r2SCAN+rVV10 shifted to the HSE06 gap run on Cs2PbBr6 (Fm-3m) finished: refractive index at long wavelengths = 2.08, electronic permittivity = 4.34, refractive index at 589 nm = 2.17, onset of direct absorption at 1 per μm = 1.48 eV, calculated onset above band gap = 0.36 eV, onset of direct absorption at 10 per μm = 2.31 eV
r2SCAN shifted to the HSE06 gap run on Sr10Mg5W2Mo3O30 (C2/m) finished: refractive index at long wavelengths = 2.12, electronic permittivity = 4.48, refractive index at 589 nm = 2.19, birefringence at long wavelengths = 0.006, birefringence at 589 nm = 0.005, Abbe number = 19